{"formula": "rhombohedral CaB2SnO6", "sg": "R-3c", "xc": "HISS+SOC", "calculated Eg (direct) [eV]": 7.556}
{"formula": "monoclinic GaGe3C3N", "sg": "Pm", "xc": "B3PW91", "calculated Eg (direct) [eV]": 3.933}
{"formula": "Mg2CdS2Se", "sg": "Cmc21", "xc": "B3PW91", "calculated Eg (direct) [eV]": 3.712}
{"formula": "GeTe2", "sg": "Fdd2", "xc": "hybrid DFT (HSE06)", "calculated Eg (direct) [eV]": 1.407}